According to r2SCAN with spin–orbit coupling, spinel Y₂ZnS₄ (remark: The undoped crystal's own electrons and holes change the coefficient by 10 μV/K or more up to 10¹⁸ per cm³ at 900 K, and the second set's often at heavier doping and lower temperature too. Those values hang on the gap, and on giving electrons and holes the same relaxation time. r2SCAN usually makes a gap too narrow. HSE06 gives these bands a gap of 1.61 eV) has an intrinsic conductivity normalised by the relaxation time τ at 600 K of 0.00018 ×10¹⁸ per Ω m s and an intrinsic conductivity normalised by the relaxation time τ at 900 K of 0.010 ×10¹⁸ per Ω m s.